Computed values

| Compound | Space group | Case | Method | Remark | Result |
|---|---|---|---|---|---|
| MgSc2Se | R-3m, No. 166 | - | HSE06 | - | calculated VBM–CBM gap 0.0 eV |
| (10-10)-oriented Ti5Si surface | R32, No. 155 | film thickness 5.7 Å | HSE06 | - | N(E) within ~0.2 eV of E_F 0.612 states/eV per atom |
| Sr2CoReO6 | P2_1/c, No. 14 | - | PBEsol | not the ground state | net spin moment 0.2 μ_B/atom |
| Ti2CrIr | Fm-3m | - | LAK | doubtful | N(E) within ~0.4 eV of E_F 0.600 states/eV per atom; DOS spin polarization near E_F -78.11 %; maximum site-projected spin moment 2.171 μB |
| (001)-oriented BaZnCl4 surface | Pbcn, No. 60 | film thickness 3.4 Å | PET-OMat-S+D3(BJ) (machine-learned potential) | - | surface energy γ 0.3 J/m2 |
| (100)-oriented LaNbPO surface | P4/nmm, No. 129 | film thickness 12.0 Å | MS0 | - | N(E) within ~0.2 eV of E_F 0.363 states/eV per atom |
| Sr2CaMgCu4P4 | C2/m | - | HSE06 | doubtful: it includes the strain energy of another functional's geometry | SrCaCu2P2–SrMgCu2P2 mixing energy (P-3m1 endmembers as reference) 19.96 meV/atom |
| Lu2O2Se | P63/mmc | - | HSE06 | - | enthalpy of formation -3.2 eV atom⁻¹ |